{"formula": "Pt3Au2", "sg": "R-3m", "xc": "r²SCAN", "remark": "the magnetic order is undecided", "magnetic moment per atom [μB per atom]": 0.17}
{"formula": "Ti4WC5", "sg": "R-3m", "xc": "r2SCAN, with independent particles", "optical constant k of the film at 193 nm": 2.21, "index of refraction of the film at 193 nm": 1.91, "layer thickness d (OD = 3, λ = 193 nm) [nm]": 48}
{"formula": "sodium ozonide", "sg": "No. 44", "xc": "HSE", "calculated Eg^dir [eV]": 3.46}
{"formula": "K4BeAs2", "sg": "No. 166", "xc": "HSE06+D3", "calculated band gap [eV]": 1.78}
{"formula": "Cr4SiS8", "sg": "No. 216", "xc": "r²SCAN", "volumetric mass density [g cm⁻³]": 3.41, "signed distance to the hull of all other phases (positive above) [meV/atom]": 47, "E_coh [eV per atom]": 4.18}
{"formula": "dmitryivanovite (calcium monoaluminate)", "xc": "r²SCAN", "κ-weighted median phonon MFP (r2SCAN, BTE, 300 K) [nm]": 14.7, "four-phonon scattering fraction for heat-carrying modes at room temperature from the Boltzmann transport equation with r2SCAN [%]": 12.0}
{"formula": "NaCu2Te2", "sg": "No. 164", "case": "wavelength: 633, thickness: 10", "xc": "r²SCAN", "minimum ħω_p over polarizations [eV]": 0.84, "intermediate principal plasma energy normalized to the largest": 1, "spectral width of the transparent region above the lowest plasmon frequency [eV]": 0.23, "reflectance at 633 nm [%]": 29, "plasmonic quality factor −ε1/ε2 at 633 nm": 0.00, "CIE 1976 lightness (L*)": 50}
{"formula": "CaCoF6", "sg": "No. 148", "xc": "r2SCAN+U", "calculated Eg^dir [eV]": 2.21}
{"formula": "RbLa2Ag3Te8", "sg": "No. 8", "xc": "r2SCAN+rVV10", "shear modulus G [GPa]": 13, "elastic modulus [GPa]": 33}
{"formula": "Pb2IClF2", "sg": "No. 99", "xc": "r2SCAN+rVV10", "shear modulus G [GPa]": 18, "elastic modulus [GPa]": 47}
{"formula": "Cr6O11", "sg": "No. 2", "xc": "HSE06, harmonic", "E_ZPE from HSE06 phonons [meV/atom]": 80.4, "phonon ω_min over cell-doubling q (HSE06, < 0 if imaginary) [1/cm]": 77, "HSE06 maximum phonon frequency ω_max [1/cm]": 774, "HSE06 rms displacement of O along one axis at 0 K [Å]": 0.0501, "O mean force constant ⟨F⟩ from HSE06 [N/m]": 249, "HSE06 rms displacement of O along one axis at 298 K [Å]": 0.064}
{"formula": "LuIrSn", "sg": "No. 189", "xc": "r²SCAN", "volume [Å^3/atom]": 20.2}